r2SCAN+D4 gives rhombohedral Si(SO4)2 [R-3] an E_exf of 11.9 meV Å⁻².